Within r²SCAN, the (011) surface plane of OsMgB2 [Pnma] is found to have a work function of 3.42 eV.
Cd2Sr2P2Se [R-3m] was studied in evGW0 from r²SCAN, where its least direct gap by evGW0 equals 2.09 eV.
Te2Se [P-3m1] was studied in r²SCAN, where its volume equals 28.8 Å³ per atom.
Lu2O2Te [Amm2] was studied in PBEsol, where its energy of formation equals -2.90 eV per atom.
Within r²SCAN, CoFeGe2 [P21] is found to have a calculated band gap of 0.00 eV.
CdIn4As4Te [I-4] was studied in r²SCAN, where its electronic permittivity by r2SCAN equals 12.30.
Ga8AgLi7Te16 [P-4] was studied in r²SCAN, where its net moment equals 0.00 μB per atom.
The (116) surface of Mg3Cd3Te2Se4 [P-4m2] was studied in r²SCAN+rVV10, where its ionization potential equals 6.06 eV.
RaSi2S5 [Fd-3m] was studied in HSE06, where its calculated band gap equals 3.80 eV.
Be2MgTe3 [Cmc21] was studied in r²SCAN, where its net moment equals 0.00 μB per atom.
Within r²SCAN, Ac3BC2N [P2/m] is found to have a volume of 19.9 Å³ per atom.
Within r²SCAN, Be7HgTe8 [C2] is found to have a calculated band gap of 2.06 eV.
Within r²SCAN, Sn7Ir5 [I4mm] (remark: another defect is cheaper) is found to have an energy of the cheapest swap of two unlike atoms of 3.11 eV.
Within r²SCAN, GaTiV2N2 [P63/mmc] is found to have a bulk modulus of 190 GPa.
GeTe2 [P63mc] was studied in r²SCAN+D4, where its energy of formation equals 0.10 eV per atom.
Within r²SCAN, CoFe6Ge [P4/mmm] is found to have a bulk modulus of 165 GPa.